Simulation summary

r²SCAN gives trigonal As1 F12 Na2 Sb1 (P312) a hydrostatic piezoelectric charge coefficient of 0.0 pC/N, a largest shear component of the piezoelectric tensor d_ij of 19.7 pC/N and a k²_max (thickness-shear mode) of 5.5 %.
r²SCAN predicts that orthorhombic tantalum oxide phosphate (Imm2) has a hydrostatic piezoelectric charge coefficient of 18.4 pC/N, a minimum principal strain per unit electric field along the polar axis of -14.6 pC/N, a largest shear component of the piezoelectric tensor d_ij of 35.7 pC/N and a k²_max (thickness-shear mode) of 33.4 %.
r²SCAN gives monoclinic Bi1 O8 Sb2 Y1 (C2) a hydrostatic piezoelectric charge coefficient of 2.0 pC/N, a minimum principal strain per unit electric field along the polar axis of -1.4 pC/N, a largest shear component of the piezoelectric tensor d_ij of 9.3 pC/N and a k²_max (thickness-shear mode) of 2.9 %.
r2SCAN+rVV10 predicts that orthorhombic I5 Li4 Na1 (Cmc21) has a hydrostatic piezoelectric charge coefficient of 6.4 pC/N, a minimum principal strain per unit electric field along the polar axis of -17.9 pC/N, a largest shear component of the piezoelectric tensor d_ij of 48.8 pC/N and a k²_max (thickness-shear mode) of 20.0 %.
r²SCAN predicts that K4Ta4Si3O18 (P-43m) has a hydrostatic piezoelectric charge coefficient of 0.0 pC/N, a largest shear component of the piezoelectric tensor d_ij of 9.8 pC/N and a k²_max (thickness-shear mode) of 5.4 %.
r²SCAN predicts that rhombohedral magnesium orthotellurate (R3) has a hydrostatic piezoelectric charge coefficient of 1.1 pC/N, a minimum principal strain per unit electric field along the polar axis of -0.5 pC/N, a largest shear component of the piezoelectric tensor d_ij of 3.7 pC/N and a k²_max (thickness-shear mode) of 1.4 %.
r²SCAN predicts that trigonal O7 Pr6 Se2 (P31m) has a hydrostatic piezoelectric charge coefficient of 7.1 pC/N, a minimum principal strain per unit electric field along the polar axis of 0.2 pC/N, a largest shear component of the piezoelectric tensor d_ij of 5.0 pC/N and a k²_max (thickness-shear mode) of 1.1 %.
r²SCAN gives Ba3SnS4 (R3m) a hydrostatic piezoelectric charge coefficient of 12.0 pC/N, a minimum principal strain per unit electric field along the polar axis of -10.8 pC/N, a largest shear component of the piezoelectric tensor d_ij of 36.4 pC/N and a k²_max (thickness-shear mode) of 9.4 %.
r2SCAN+rVV10 predicts that rhombohedral CsGeCl3 (R3m) has a hydrostatic piezoelectric charge coefficient of 26.6 pC/N, a minimum principal strain per unit electric field along the polar axis of 6.6 pC/N, a largest shear component of the piezoelectric tensor d_ij of 15.3 pC/N and a k²_max (thickness-shear mode) of 3.7 %.
r²SCAN gives 2H-carborundum (P63mc) a hydrostatic piezoelectric charge coefficient of 0.1 pC/N, a minimum principal strain per unit electric field along the polar axis of -0.2 pC/N, a largest shear component of the piezoelectric tensor d_ij of 0.7 pC/N and a k²_max (thickness-shear mode) of 0.1 %.
r²SCAN gives orthorhombic B1 S3 Tb1 (Pna21) a hydrostatic piezoelectric charge coefficient of 2.7 pC/N, a minimum principal strain per unit electric field along the polar axis of -0.3 pC/N, a largest shear component of the piezoelectric tensor d_ij of 7.4 pC/N and a k²_max (thickness-shear mode) of 2.0 %.
r²SCAN gives BeSnF4 (C2221) a hydrostatic piezoelectric charge coefficient of 0.0 pC/N, a largest shear component of the piezoelectric tensor d_ij of 8.6 pC/N and a k²_max (thickness-shear mode) of 1.2 %.
r²SCAN gives cubic Cl1 Li3 Mo3 Na4 O12 (P-43n) a hydrostatic piezoelectric charge coefficient of 0.0 pC/N, a largest shear component of the piezoelectric tensor d_ij of 2.5 pC/N and a k²_max (thickness-shear mode) of 0.2 %.
r²SCAN gives Hf3GeO8 (I-42m) a hydrostatic piezoelectric charge coefficient of 0.0 pC/N, a largest shear component of the piezoelectric tensor d_ij of 165.0 pC/N and a k²_max (thickness-shear mode) of 66.0 %.
r²SCAN gives rhombohedral sodium magnesium trifluoride (R3c) a hydrostatic piezoelectric charge coefficient of 5.9 pC/N, a minimum principal strain per unit electric field along the polar axis of -5.1 pC/N, a largest shear component of the piezoelectric tensor d_ij of 16.4 pC/N and a k²_max (thickness-shear mode) of 10.6 %.
r²SCAN predicts that cubic Al3 Cl1 Ge3 Li4 O12 (P-43n) has a hydrostatic piezoelectric charge coefficient of 0.0 pC/N, a largest shear component of the piezoelectric tensor d_ij of 5.1 pC/N and a k²_max (thickness-shear mode) of 2.2 %.
r2SCAN+rVV10 predicts that RbI2O5F (Pc) has a hydrostatic piezoelectric charge coefficient of 32.9 pC/N, a largest shear component of the piezoelectric tensor d_ij of 59.0 pC/N and a k²_max (thickness-shear mode) of 32.7 %.
r²SCAN predicts that monoclinic Ga1 O3 Sb1 (Pc) has a hydrostatic piezoelectric charge coefficient of 3.0 pC/N, a largest shear component of the piezoelectric tensor d_ij of 53.2 pC/N and a k²_max (thickness-shear mode) of 38.9 %.
r2SCAN+rVV10 predicts that trigonal Be2 Cl5 Cs1 (P31m) has a hydrostatic piezoelectric charge coefficient of 10.0 pC/N, a minimum principal strain per unit electric field along the polar axis of -0.2 pC/N, a largest shear component of the piezoelectric tensor d_ij of 10.0 pC/N and a k²_max (thickness-shear mode) of 2.4 %.
r²SCAN gives cubic zirconium oxide sulfide a hydrostatic piezoelectric charge coefficient of 0.0 pC/N, a largest shear component of the piezoelectric tensor d_ij of 9.4 pC/N and a k²_max (thickness-shear mode) of 3.4 %.
r²SCAN predicts that tetragonal Al1 Na1 S4 Si1 (I-4) has a hydrostatic piezoelectric charge coefficient of 0.0 pC/N, a largest shear component of the piezoelectric tensor d_ij of 79.6 pC/N and a k²_max (thickness-shear mode) of 18.1 %.
r²SCAN gives cubic Ba2 Ge1 O12 Sr2 Ti3 (Pn-3m) a hydrostatic piezoelectric charge coefficient of 37.6 pC/N, a minimum principal strain per unit electric field along the polar axis of 9.5 pC/N, a largest shear component of the piezoelectric tensor d_ij of 125.3 pC/N and a k²_max (thickness-shear mode) of 33.9 %.
r²SCAN predicts that orthorhombic K3 O4 Ta1 (Pmn21) has a hydrostatic piezoelectric charge coefficient of 10.2 pC/N, a minimum principal strain per unit electric field along the polar axis of -18.3 pC/N, a largest shear component of the piezoelectric tensor d_ij of 50.3 pC/N and a k²_max (thickness-shear mode) of 27.7 %.
r²SCAN predicts that Na2Sr2Ti4VSi2O16(PO4) (Pc) has a hydrostatic piezoelectric charge coefficient of 7.8 pC/N, a largest shear component of the piezoelectric tensor d_ij of 13.0 pC/N and a k²_max (thickness-shear mode) of 4.9 %.
r²SCAN gives orthorhombic dysprosium orthoborate (P212121) a hydrostatic piezoelectric charge coefficient of 0.0 pC/N, a largest shear component of the piezoelectric tensor d_ij of 4.0 pC/N and a k²_max (thickness-shear mode) of 1.2 %.
r²SCAN predicts that monoclinic sodium tetratungstate (C2) has a hydrostatic piezoelectric charge coefficient of 10.1 pC/N, a minimum principal strain per unit electric field along the polar axis of -20.8 pC/N, a largest shear component of the piezoelectric tensor d_ij of 43.6 pC/N and a k²_max (thickness-shear mode) of 19.4 %.
r²SCAN gives orthorhombic Be1 Cl4 Li2 (Pmn21) a hydrostatic piezoelectric charge coefficient of 0.6 pC/N, a minimum principal strain per unit electric field along the polar axis of -9.3 pC/N, a largest shear component of the piezoelectric tensor d_ij of 17.6 pC/N and a k²_max (thickness-shear mode) of 6.4 %.
r²SCAN predicts that rhombohedral Li7 O6 Ta1 (R3) has a hydrostatic piezoelectric charge coefficient of 1.0 pC/N, a minimum principal strain per unit electric field along the polar axis of 0.0 pC/N, a largest shear component of the piezoelectric tensor d_ij of 12.3 pC/N and a k²_max (thickness-shear mode) of 6.8 %.
r²SCAN predicts that NaBaCoH6 (P63mc) has a hydrostatic piezoelectric charge coefficient of 5.4 pC/N, a minimum principal strain per unit electric field along the polar axis of -6.1 pC/N, a largest shear component of the piezoelectric tensor d_ij of 23.4 pC/N and a k²_max (thickness-shear mode) of 9.8 %.
r²SCAN predicts that monoclinic Ba1 Nb1 O6 V1 (Pc) has a hydrostatic piezoelectric charge coefficient of 18.7 pC/N, a largest shear component of the piezoelectric tensor d_ij of 45.0 pC/N and a k²_max (thickness-shear mode) of 19.3 %.
r²SCAN predicts that Zr3O4F4 (P-43m) has a hydrostatic piezoelectric charge coefficient of 0.0 pC/N, a largest shear component of the piezoelectric tensor d_ij of 1.5 pC/N and a k²_max (thickness-shear mode) of 0.1 %.
r2SCAN+rVV10 predicts that NaCaLaN2 (P3m1) has a hydrostatic piezoelectric charge coefficient of 9.7 pC/N, a minimum principal strain per unit electric field along the polar axis of -2.0 pC/N, a largest shear component of the piezoelectric tensor d_ij of 106.2 pC/N and a k²_max (thickness-shear mode) of 34.5 %.